First-principles data

When ErAl3(BO3)4 in R32 is calculated with HSE06 (remark: 4f levels left out), the computed minimum vertical gap between the valence and conduction bands is 7.64 eV and the computed band-gap energy (incl. SOC) is 7.56 eV.